rev-vdW-DF2 predicts that Si* on Pt(111) (silicon coverage of 2.1 nm⁻², most stable position) has a frozen-host frequency of the lowest-lying of the three vibrational modes of the silicon atom of 217 cm⁻¹, a Si vib. freq. (fixed host, 2nd highest of 3 modes) of 220 cm⁻¹ and a Si vibrational frequency (highest of three modes, frozen lattice) of 350 cm⁻¹.